{"formula": "α-cristobalite SiO2(101) with 4.9 single silanols per nm²", "case": "band of the Si-O stretch of O bonded to Hf and Si (mixed with the Hf-O stretch of O bonded to Hf and Si; one mode per cell) at the reacting site before the step O-Hf(OMe)3* + H2S → O-Hf(OMe)2(SH)* + MeOH (earlier: Hf(OMe)4 monomer binds at O-H and loses OMe as MeOH), 1.6 nm² cell", "xc": "rev-vdW-DF2", "remark": "not checked against measurements", "surface-normal component of the infrared intensity per cell [km/mol]": 450}